Computed values

MoZrN2 [P-6m2], (11-20) facet, 4.5 Å film; DFT (LDA); work function Φ: 3.41 eV
chalcopyrite ZnSiP2 [I-42d]; PET-OMat-S (machine-learned potential); enthalpy of formation: -0.33 eV per atom; vs experiment: formation enthalpy -123.9 kJ/mol, or -0.321 eV/atom
ordered Hf0.5Zr0.5S2 [P2/m], isolated sheet, 1 layer; HSE06@PBE; calculated VBM–CBM gap: 2.04 eV
CuAu-ordered In0.5Ga0.5Sb; r2SCAN+D4; average volume per atom: 31.6 Å³ per atom
RuBiO3 [R3c], substitutional Sn on the Bi site, 1 in 6; DFT-r2SCAN; ΔE_sub: -0.37 eV
Cs2SnI6 [Fm-3m], Cl substituting for I, 1 in 24; PBE0@PBE; calculated width of the largest electronic gap close to E_F: 2.321 eV; calculated ε(lowest unoccupied) − ε(highest occupied): 1.730 eV
CuPdSi4 [R-3m]; DFT-PBE; density of states within about 0.4 eV of the Fermi energy: 0.315 states/eV per atom
ordered ZnTe0.75S0.25 [P-43m]; DFT-PBEsol (remark: doubtful); average high-frequency dielectric constant: 8.609
Ta2O5 (ditantalum pentoxide) [Pmmn], (100) facet, 5.8 Å film; HSE06@PBE; calculated VBM–CBM gap: 4.24 eV; vs experiment: bulk Ta2O5 (phase not stated): band gap 4.0 eV (approximate)
TiMoS3Se [P3m1], neutral H interstitial, 24-atom cell, from the pure elements; PET-MAD-S 1.6 (machine-learned potential) (remark: doubtful: it includes the strain energy of another functional's geometry); energy of formation: 0.09 eV
alpha-MgH2 [P42/mnm], (001) surface, 9.0 Å film; DFT-HSE06; electron affinity: 1.67 eV
TiAl (titanium monoaluminide) [P-6m2], (11-20) facet, 7.2 Å film; DFT-PBE; ⟨d_NN⟩: 2.747 Å; film thickness measured between the outermost atomic centers: 5.556 Å; shortest nearest-neighbor distance: 2.707 Å
ordered In0.25Ga0.75As [P3m1], substitutional P on the As site (site 7 of 8), 1 in 24; HSEsol; calculated width of the largest electronic gap close to E_F: 0.638 eV; calculated ε(lowest unoccupied) − ε(highest occupied): 0.638 eV; vs experiment: In0.25Ga0.75As (alloy, F-43m): band gap 1.18 eV (film, strained on GaAs, optical measurement)
PtSrSi [P2_13]; DFT-PBEsol; density of states within about 0.4 eV of the Fermi energy: 0.253 states/eV per atom
Al3Ag [Pm-3m]; DFT-PBEsol; lattice parameter along the a axis: 4.034 Å; density ρ: 4.776 g/cc; ⟨d_NN⟩: 2.852 Å; shortest nearest-neighbor distance: 2.852 Å
TaSe2 (tantalum(IV) selenide) [P6_3/mmc], isolated sheet, 2 layers; PBE+D3(BJ); ⟨d_NN⟩: 2.597 Å; thickness t measured between outermost atomic centres: 9.732 Å; mean layer spacing: 6.362 Å